With r²SCAN, we obtain for the (101) surface of Ca2CuO3 (Immm) (ending in Ca over O) a tensile surface stress averaged over directions of -0.8 N/m.
Calculations on FeC6N2H4Br2 (#26) with HSE06 yield a computed layer band gap of 1.89 eV.